DFT results

NbCo4Pt in F-43m, -1.5% biaxial strain in the (001) plane by r2SCAN meta-GGA (remark: doubtful) → orbital moment of the most magnetic element 0.041 μB, energy relative to the unstrained cell 5.978 meV/atom, mean in-plane stress, positive in tension -5.216 GPa
Fe2Sb3 in R-3c, +0.75% biaxial strain in the (0001) plane by r²SCAN+rVV10 (remark: doubtful) → orbital moment of the most magnetic element 0.098 μB, energy relative to the unstrained cell 0.719 meV/atom, mean in-plane stress, positive in tension 0.727 GPa